Simulation summary

compound & symmetry & method & calculated E_gap [eV] \\
\hline
NaS₄ScSe₂Ti₂ & C2/m, No. 12 & HSE06 & 1.11 \\
BaMg2Bi2 & P-3m1 & r2SCAN & 1.08 \\
Ac₂GaLaN₃ & R3̄m, No. 166 & r2SCAN & 0.00 \\
BeAl4B2O10 & Pc & HSE06 & 8.13 \\